Computed values

compound & space group & theory & remark & formation energy per atom [eV per atom] \\
\hline
CuAu$_2$Co$_2$Sb & P-6m2, #187 & HSE & doubtful: it includes the strain energy of another functional's geometry & 0.14 \\
Cd$_4$MgSe$_5$ & I-4, #82 & r²SCAN-L & - & -0.85 \\
HfTi3O8 & Immm & GGA-PBEsol & - & -3.19 \\
Al$_4$CuCoTi$_2$ & R-3m, #166 & SevenNet-0 (machine-learned potential) & - & -0.26 \\
ScLiSeTe & R3m, #160 & SCAN+rVV10 & - & -1.28 \\
Mo3Rh & Pm-3n & PET-OMAD-S (machine-learned potential) & - & 0.00 \\
LaLuSbBi & R3m, #160 & AM05 & doubtful: it includes the strain energy of another functional's geometry & -0.98 \\
CrHf$_4$CN$_4$ & I4mm, #107 & MS0 & doubtful: it includes the strain energy of another functional's geometry & -1.41 \\